1. the gas-phase dissociative electron attachment e⁻ + RhOF → RhO⁻ + F: PBE0-D3(BJ)//ωB97X-D3(BJ) (remark: not checked against measurements) reaction threshold energy from thermochemistry at 0 K 2.69 eV
2. gas-phase dissociative ionization e⁻ + ZnMe(dmae) → Zn(dmae)⁺ + CH3 + 2 e⁻, dmae: 2-dimethylaminoethoxo: ωB97M-V//ωB97X-D3(BJ) (remark: not checked against measurements) reaction threshold energy from thermochemistry at 0 K 9.79 eV
3. gas-phase dissociative electron attachment e⁻ + ZnEt2(PMe3) → ZnEt(PMe3)⁻ (as loosely held pieces) + C2H5: PBE0-D3(BJ)//ωB97X-D3(BJ) (remark: not checked against measurements) reaction threshold energy from thermochemistry at 0 K 2.11 eV
4. gas-phase dissociative ionization e⁻ + Ru(CO)2(CNMe) → Ru(CO)(CNMe)⁺ + CO + 2 e⁻, CNMe: methyl isocyanide: PBE0-D3(BJ)//ωB97X-D3(BJ) (remark: not checked against measurements) reaction threshold energy from thermochemistry at 0 K 8.31 eV
5. the gas-phase dissociative electron attachment e⁻ + PCl2(SMe) → PCl2 + SMe⁻: B2GP-PLYP-D3(BJ)//ωB97X-D3(BJ) (remark: not checked against measurements) reaction threshold energy from thermochemistry at 0 K 0.89 eV
6. reaction ZrCl₂(OH)(g) + e⁻ → ZrCl(OH)⁺(g) + Cl(g) + 2e⁻: CCSD(T)//ωB97X-D3(BJ) (remark: not checked against measurements) reaction threshold energy from thermochemistry at 0 K 12.10 eV
7. the gas-phase ion-pair formation e⁻ + GeMe3(NHMe) → GeMe2(NHMe)⁺ + CH3⁻ + e⁻: PBE0-D3(BJ)//ωB97X-D3(BJ) (remark: not checked against measurements) reaction threshold energy from thermochemistry at 0 K 9.05 eV
8. dissociative attachment of a free electron to CrOF₄ (gas phase, products CrF₄⁻ and O): PBE0-D3(BJ)//ωB97X-D3(BJ) (remark: not checked against measurements) reaction threshold energy from thermochemistry at 0 K -1.92 eV
9. gas-phase dissociative ionization e⁻ + ZnCl(NEtMe) → Zn(NEtMe)⁺ + Cl + 2 e⁻: CCSD(T)//ωB97X-D3(BJ) (remark: not checked against measurements) reaction threshold energy from thermochemistry at 0 K 11.99 eV
10. process RuOBr₃(g) + e⁻ → RuOBr₂(g) + Br⁺(g) + 2e⁻: PBE0-D3(BJ)//ωB97X-D3(BJ) (remark: not checked against measurements; a ground state's spin is unsure) reaction threshold energy from thermochemistry at 0 K 13.76 eV
11. electron-impact cracking of CF₃CH=CHF gas to H⁺ + CF₃CCHF + 2e⁻, parent molecule: (E)-1,3,3,3-tetrafluoropropene: B2GP-PLYP-D3(BJ)//ωB97X-D3(BJ) (remark: this method's mean absolute error is over its lab check's limit) reaction threshold energy from thermochemistry at 0 K 18.52 eV
12. the gas-phase dissociative ionization e⁻ + Sn(CH2Ph)Cl3 → Sn(CH2Ph)Cl2 + Cl⁺ + 2 e⁻: r²SCAN-D4//ωB97X-D3(BJ) (remark: not checked against measurements) reaction threshold energy from thermochemistry at 0 K 16.55 eV
13. the gas-phase dissociative electron attachment e⁻ + Co(CO)2(NO)(NCMe) → Co(CO)(NO)(NCMe)⁻ + CO, NCMe: acetonitrile: B2GP-PLYP-D3(BJ)//ωB97X-D3(BJ) (remark: not checked against measurements) reaction threshold energy from thermochemistry at 0 K 1.03 eV
14. gas-phase ion-pair formation e⁻ + InCl(NEt2) → In(NEt2)⁺ + Cl⁻ + e⁻: PBE0-D3(BJ)//ωB97X-D3(BJ) (remark: not checked against measurements) reaction threshold energy from thermochemistry at 0 K 5.63 eV
15. the gas-phase dissociative ionization e⁻ + SiMe3F → SiMe2F⁺ + CH3 + 2 e⁻: CCSD(T)//ωB97X-D3(BJ) (remark: not checked against measurements) reaction threshold energy from thermochemistry at 0 K 10.83 eV
16. reaction SiH₃Br(g) + e⁻ → SiH₃⁺(g) + Br(g) + 2e⁻: CCSD(T)//ωB97X-D3(BJ) (remark: not checked against measurements) reaction threshold energy from thermochemistry at 0 K 11.97 eV
17. gas-phase ion-pair formation e⁻ + WCl5(PMe3) → WCl5⁻ + PMe3⁺ + e⁻: B2GP-PLYP-D3(BJ)//ωB97X-D3(BJ) (remark: not checked against measurements) reaction threshold energy from thermochemistry at 0 K 6.15 eV
18. non-resonant production of the Ca⁺/S⁻ ion pair by electron impact on gaseous CaS: ωB97M-V//ωB97X-D3(BJ) (remark: not checked against measurements) reaction threshold energy from thermochemistry at 0 K 7.30 eV
19. gas-phase dissociative ionization e⁻ + GeH3Et → GeH2Et + H⁺ + 2 e⁻: r²SCAN-D4//ωB97X-D3(BJ) (remark: not checked against measurements) reaction threshold energy from thermochemistry at 0 K 17.08 eV
20. gas-phase dissociative ionization e⁻ + Si(O)MeCl → SiOCl + CH3⁺ + 2 e⁻: PBE0-D3(BJ)//ωB97X-D3(BJ) (remark: not checked against measurements) reaction threshold energy from thermochemistry at 0 K 13.56 eV
21. gas-phase dissociative ionization e⁻ + tBuNH2 → NHtBu + H⁺ + 2 e⁻, parent molecule: tert-butylamine: r²SCAN-D4//ωB97X-D3(BJ) reaction threshold energy from thermochemistry at 0 K 17.64 eV
22. dissociative attachment of a free electron to MgF(NH₂) (gas phase, products Mg(NH₂)⁻ and F): PBE0-D3(BJ)//ωB97X-D3(BJ) (remark: not checked against measurements) reaction threshold energy from thermochemistry at 0 K 4.83 eV
23. electron-impact dissociative attachment of GeOBr gas forming GeBr and O⁻: r²SCAN-D4//ωB97X-D3(BJ) (remark: not checked against measurements) reaction threshold energy from thermochemistry at 0 K 2.83 eV
24. reaction W(N₂)(g) + e⁻ → W(g) + N₂⁺(g) + 2e⁻: ωB97M-V//ωB97X-D3(BJ) (remark: not checked against measurements; unsure, as CCSD(T) disagrees; includes a large, rough spin-orbit shift; a ground state's spin is unsure) reaction threshold energy from thermochemistry at 0 K 16.69 eV
25. the gas-phase dissociative ionization e⁻ + BCl3(py) → BCl3 + pyridine⁺ + 2 e⁻, py: pyridine: ωB97M-V//ωB97X-D3(BJ) (remark: not checked against measurements) reaction threshold energy from thermochemistry at 0 K 10.25 eV
26. dissociative ionization of gaseous BS by electron impact to give B + S⁺ + 2 e⁻: PBE0-D3(BJ)//ωB97X-D3(BJ) (remark: not checked against measurements) reaction threshold energy from thermochemistry at 0 K 16.31 eV
27. gas-phase dissociative electron attachment e⁻ + Ti(vinyl)(OMe)3 → Ti(OMe)3 + C2H3⁻: PBE0-D3(BJ)//ωB97X-D3(BJ) (remark: not checked against measurements) reaction threshold energy from thermochemistry at 0 K 2.15 eV
28. gas-phase dissociative ionization e⁻ + TiCl3(SMe) → TiCl2(SMe) + Cl⁺ + 2 e⁻: B2GP-PLYP-D3(BJ)//ωB97X-D3(BJ) (remark: not checked against measurements) reaction threshold energy from thermochemistry at 0 K 17.15 eV
29. the gas-phase dissociative ionization e⁻ + SnMe(OH)2 → SnMe(OH)⁺ + OH + 2 e⁻: ωB97M-V//ωB97X-D3(BJ) (remark: not checked against measurements) reaction threshold energy from thermochemistry at 0 K 10.64 eV
30. gas-phase dissociative electron attachment e⁻ + GaMe2(CF3) → GaMe2 + CF3⁻: ωB97M-V//ωB97X-D3(BJ) (remark: not checked against measurements) reaction threshold energy from thermochemistry at 0 K 1.52 eV
31. gas-phase dissociative ionization e⁻ + CuCl(CNMe) → CuCl + CNMe⁺ + 2 e⁻, CNMe: methyl isocyanide: ωB97M-V//ωB97X-D3(BJ) (remark: not checked against measurements) reaction threshold energy from thermochemistry at 0 K 13.56 eV
32. reaction GeF(NH₂)₂(g) + e⁻ → Ge(NH₂)₂⁺(g) + F(g) + 2e⁻: B2GP-PLYP-D3(BJ)//ωB97X-D3(BJ) (remark: not checked against measurements) reaction threshold energy from thermochemistry at 0 K 11.90 eV